Simulation summary

Cd2PtPd2S8 [C2/m, monoclinic] was studied in DFT-r2SCAN, where its E_form equals -0.4 eV atom⁻¹.

PuIn2 [Cmmm] was studied in MS1 (remark: not the ground state; doubtful: it includes the strain energy of another functional's geometry), where its E_form equals -0.3 eV atom⁻¹.

Within SOGGA, Sn3Ti5 [P63/mcm, hexagonal] is found to have an E_form of -0.5 eV atom⁻¹.

Within MS2, Hg6S5Te [R3] (remark: doubtful: it includes the strain energy of another functional's geometry) is found to have an E_form of -0.2 eV atom⁻¹.

SiTe2 [Pa-3] was studied in LDA+SOC, where its E_form equals 0.1 eV atom⁻¹.

Ni3PdTi2HfP4 [Pm, monoclinic] was studied in vdW-DF (remark: doubtful: it includes the strain energy of another functional's geometry), where its E_form equals -0.8 eV atom⁻¹.

Within optB88-vdW, Mn2BiF9 [P-3m1, trigonal] (remark: doubtful: it includes the strain energy of another functional's geometry) is found to have an E_form of -2.6 eV atom⁻¹.

Within DFT-PBEsol, TaTiRu2 [P4/mmm] is found to have an E_form of -0.5 eV atom⁻¹.

GaRuZr4 [P4/mcc, tetragonal] was studied in DFT-r2SCAN, where its E_form equals -0.4 eV atom⁻¹.

Ag3Rb2KO6 [C2/m, monoclinic] (C2/m atomic arrangement with 67% mixed pairs) was studied in MACE-MPA-0 (machine-learned potential), where its E_form equals -0.8 eV atom⁻¹.

Within DFT-PBEsol, NbRbCs2OF5 [I4mm, tetragonal] is found to have an E_form of -2.8 eV atom⁻¹.

NbCo2Ge2 [P4/mbm, tetragonal] was studied in DFT-HSE06 (remark: doubtful: it includes the strain energy of another functional's geometry), where its E_form equals 0.1 eV atom⁻¹.

ordered Sn2.5Si0.5C2 [R3m, rhombohedral] was studied in r2SCAN+rVV10, where its E_form equals 0.7 eV atom⁻¹.

Within SevenNet-0 (machine-learned potential), Ce3CaSe4 [Cmmm, orthorhombic] is found to have an E_form of -1.8 eV atom⁻¹.

tellurium disulfide (TeS2) [P-3m1, trigonal] was studied in PET-OMat-S (machine-learned potential) (remark: doubtful: it includes the strain energy of another functional's geometry), where its E_form equals 0.1 eV atom⁻¹.

BeAg2F4 [I-42m] was studied in OFR2, where its E_form equals -1.9 eV atom⁻¹.